1. ordered W0.5Mo0.5Se2, two-dimensional structure, in-plane strain: +1%, biaxial: PET-MAD-S 1.6 (machine-learned potential) E_strain 2.748 meV per atom, average in-plane stress (tensile positive) 1.339 N/m
2. Cu2GaAlO4 in P2/m, on the lattice of Cu2InAlO4: HSE06 hybrid DFT calculated minimum direct band gap 2.600 eV
3. InGa2AlSb4 in Pmm2, orthorhombic, under biaxial strain of -1.5% in the (100) plane: DFT (PBEsol) lattice parameter a 4.450 angstrom, unit-cell edge length b 4.342 angstrom, unit-cell parameter c 12.25 angstrom, crystallographic density D_x 5.389 g/cm3, avg. NN distance r_NN 2.657 angstrom, d_min(Sb–first shell) 2.637 angstrom
4. AlSiGeNbO8 in I-4m2, tetragonal: DFT-LDA bulk elastic modulus 238 GPa
5. Al8C3Si3 in Cm, monoclinic: PET-OMat-S (machine-learned potential) formation energy from the elements 0.16 eV atom⁻¹
6. 3R-MoSSe in R3m: r2SCAN meta-GGA (remark: doubtful: it includes the strain energy of another functional's geometry) formation energy from the elements -0.86 eV atom⁻¹
7. BaCaZr2O6 in Amm2, orthorhombic, at the lattice parameters of BaSrZr2O6: DFT-LDA avg. NN distance r_NN 2.139 angstrom, average distance from the Ca site to its 11 nearest neighbors 2.859 angstrom
8. In3Al3P4As2 in Cm, monoclinic: PET-OMAD-S (machine-learned potential) cell volume per atom 23.7 Å3/atom
9. WPt in Pmma: SevenNet-l3i5 (machine-learned potential) formation energy from the elements -0.27 eV atom⁻¹
10. CdZnAl4O8 in F-43m, at 20 GPa: optB88-vdW cell volume per atom 9.4 Å3/atom
11. La2RuNiO6 in P4/mmm, tetragonal: DFT (PBEsol) density of states within about 0.2 eV of the Fermi energy 0.509 states/eV per atom, DOS spin polarization near E_F 4.54 %
12. VPt2Se4Te2 in C2/m, monoclinic: DFT-LDA density of states within about 0.2 eV of the Fermi energy 0.580 states/eV per atom, DOS spin polarization near E_F 62.91 %, maximum local spin moment 1.596 Bohr magnetons
13. SnSiGeC in R3m, rhombohedral: DFT (PBE) formation energy from the elements 0.37 eV atom⁻¹
14. Ti6GaSn in P-6m2, hexagonal: DFT (PBE) calculated bandgap energy 0.00 eV
15. In4AlP4As in Imm2, orthorhombic: rSCAN (remark: doubtful: it includes the strain energy of another functional's geometry) formation energy from the elements -0.43 eV atom⁻¹
16. Hg4Te3S in Cmmm: r²SCAN+rVV10 density of states within about 0.4 eV of the Fermi energy 0.466 states/eV per atom
17. Zr2SnC MAX phase in P63/mmc: r2SCAN meta-GGA density of states within about 0.2 eV of the Fermi energy 0.379 states/eV per atom
18. K2AgSbBr6 in Fm-3m, cubic, pressure: 4 GPa: HSE06@PBE calculated bandgap energy 1.23 eV
19. FeIr in R-3m, rhombohedral, under biaxial strain of +3% in the (0001) plane: PET-OMat-S (machine-learned potential) cell volume per atom 13.7 Å3/atom
20. ZrNiSi2 in P4/mmm: DFT (PBEsol) crystallographic density D_x 6.049 g/cm3, avg. NN distance r_NN 2.694 angstrom, lattice parameter a 3.902 angstrom, unit-cell parameter c 3.716 angstrom, average distance from the Zr site to its 12 nearest neighbors 2.716 angstrom
21. MgCu2O4 in Fd-3m: DFT-LDA (remark: doubtful) formation energy from the elements -1.17 eV atom⁻¹
22. TiMo in Pm-3m: PET-OMat-S (machine-learned potential) formation energy from the elements -0.03 eV atom⁻¹
23. Bi2Se3 (dibismuth triselenide) in Pnma, orthorhombic, under biaxial strain of -2% in the (100) plane: CHGNet 0.3.0+D3(BJ) (machine-learned potential) E_strain 2.037 meV per atom, mean in-plane stress σ_∥ (positive = tensile) -0.599 GPa
24. Sn2GeSe6 in P-31m, +2.4% biaxial strain in the (0001) plane, other dimensions held: DFT-LDA E_strain 12.60 meV per atom, mean in-plane stress σ_∥ (positive = tensile) 3.330 GPa